DFT results

| Crystal | Space group | Case | Theory | Result | experimental value |
|---|---|---|---|---|---|
| HfRhNiZn | I-4m2 | - | MACE-MPA-0 (machine-learned potential) | elastic stiffness c44 83.90 GPa; ν (Hill average) 0.368; vL (polycrystal) 4.539 km/s; polycrystalline shear wave velocity 2.073 km/s; Debye characteristic temperature from elastic data 283.4 K | - |
| Ag4Ge3SnSr2 | P-4m2, no. 115 | neutral Ge vacancy (V(Ge)) (5-fold site), 30-atom supercell, referenced to the pure elements | PET-OMat-S (machine-learned potential) | E_f 0.75 eV | - |
| Al5CoNi | Cm, no. 8 | - | DFT (PBEsol) | lattice parameter along the a axis 4.838 angstrom; cell parameter along the b axis 2.799 angstrom; c-axis length 14.36 angstrom; calculated density 4.340 g/cm^3; ⟨dNN⟩ 2.485 angstrom; average distance between Ni and its 6 nearest neighbours 2.449 angstrom | - |
| Li4Sr3Si2N6 | C2/m | - | r2SCAN meta-GGA | calculated widest DOS gap near the Fermi level EF 2.543 eV; calculated energy gap between occupied and unoccupied states 2.543 eV | - |
| LuVO4 | Cmcm | Ta substituting for V, 1 in 6 | HSE06 hybrid DFT | calculated widest DOS gap near the Fermi level EF 4.955 eV; calculated energy gap between occupied and unoccupied states 4.955 eV | undoped LuVO4 (I41/amd): band gap = 3.8 eV (single crystal) |
| NiSb2 | Pa-3, no. 205 | (001)-oriented surface, 6.2 Å slab | r2SCAN meta-GGA | electron work function 4.50 eV | - |
| Fr2Pd3Te4 | Fmmm, no. 69 | (110)-oriented surface, 8.9 Å slab | DFT (PBEsol) | electron work function 3.51 eV | - |
| GaLa2Rh3Si4 | P-4m2, no. 115 | - | DFT (PBEsol) | D(E) averaged from about 0.4 eV below to about 0.4 eV above EF 0.566 states/eV per atom | - |
| AgCuZn2 | I-4m2, no. 119 | neutral Ag-on-Zn antisite defect (Ag(Zn)) (site 1 of 2), calculated in a cell of 36 atoms | r2SCAN meta-GGA | D(E) averaged from about 0.4 eV below to about 0.4 eV above EF 0.231 states/eV per atom | - |
| Hf3S2Se3TaTe3 | Pm, no. 6 | - | r²SCAN+D3(BJ) | calculated density 7.494 g/cm^3; ⟨dNN⟩ 2.636 angstrom; lattice parameter along the a axis 8.894 angstrom; cell parameter along the b axis 3.711 angstrom; c-axis length 9.401 angstrom; conventional unit-cell parameter β 90.40 deg | - |
| L12 Rh3Ta | Pm-3m, no. 221 | - | optB88-vdW | D(E) averaged from about 0.4 eV below to about 0.4 eV above EF 0.636 states/eV per atom | - |
| MgSc4Ir2Cu | R-3m | neutral Cu vacancy, 32-atom cell | r²SCAN+SOC | D(E) averaged from about 0.4 eV below to about 0.4 eV above EF 0.615 states/eV per atom | - |